Calculated properties

- Al2In2N3P (C2): mBJ calculated smallest direct gap 1.399 eV